CoCr₃P₆Te₂O₂₄ (#1) by DFT-HSE06 -> calculated least direct gap 2.54 eV, calculated band gap with spin-orbit coupling 1.94 eV
Sr₂Sn₃ (#127) by DFT-r2SCAN -> calculated band gap 0.0 eV
C₁₀H₁₂FeN₆O₂PdS₄ (#2) by r2SCAN+rVV10 shifted to the HSE06 gap -> refractive index at long wavelengths 2.23, electronic permittivity 4.96, refractive index at 589 nm 0.92, birefringence at long wavelengths 0.790, birefringence at 589 nm 1.728, onset of direct absorption at 1 per μm 1.39 eV
Li2Co(CO3)(SO4) (P21/m) by r2SCAN+U -> energy above hull 76 meV/atom, density 2.79 g/cm³
Ag₂MgTeSe₄ (#74) by DFT-r2SCAN -> calculated band gap with spin-orbit coupling 0.00 eV
Sr₄MnRuO₈ (#65) by r2SCAN+U shifted to the HSE06 gap -> refractive index at long wavelengths 2.25, electronic permittivity 5.06, refractive index at 589 nm 2.40, birefringence at long wavelengths 0.087, birefringence at 589 nm 0.146, onset of direct absorption at 1 per μm 1.44 eV
KLi6IrO6 (R-3m) by DFT-r2SCAN -> gap slope with pressure -7.3 meV/GPa, calculated gap slope with log volume 0.73 eV, calculated least direct gap slope with log volume 0.73 eV, log moment slope with log volume 0.08, hydrostatic bulk modulus 101 GPa
Ba₄BiSn₃O₁₂ (#229) by DFT-r2SCAN -> field gradient's asymmetry (Sn) 0.00
Ba₃VO₅ (#130) by r2SCAN+U -> largest spin moment within a sphere 0.72 μB, mean spin splitting in the top 1 eV of filled states 0.000 eV, mean spin splitting in the bottom 1 eV of empty states 0.002 eV, best other order less best altermagnet 0.1 meV per magnetic atom
V₃Ni₂₀B₆ (#225) by DFT-r2SCAN -> net magnetic moment 0.0 μB/atom
VMn₂CoIr₂Ga₂ (#115) by DFT-r2SCAN -> plasma frequency 3.44 eV, rms Fermi velocity 3.77 ×10⁵ m/s, resistivity times mean free path 16.7 ×10⁻¹⁶ Ω m², lowest plasma frequency 3.02 eV, highest plasma frequency 3.64 eV, resistivity times mean free path along best axis 14.9 ×10⁻¹⁶ Ω m²
BaAu₂In₂ (#12) by DFT-r2SCAN -> calculated band gap with spin-orbit coupling 0.00 eV
BaZrV₂O₈ (#164) by DFT-r2SCAN -> quadrupole coupling size (Zr) 31.9 MHz, highest NQR line (Zr) 9.56 MHz, field gradient Vzz (V) -0.168 ×10²¹ V/m², field gradient's asymmetry (V) 0.00, quadrupole coupling size (V) 0.212 MHz, highest NQR line (V) 0.045 MHz
Ag2ZnNiF6 (P-1) by r2SCAN+U -> distance to the next valence band of its spin 0.00 eV
K₂Cu₂NpS₄ (#12) by DFT-HSE06 -> calculated least direct gap 1.69 eV
ThCu₄Au (#216) by DFT-r2SCAN -> volume 16 Å³/atom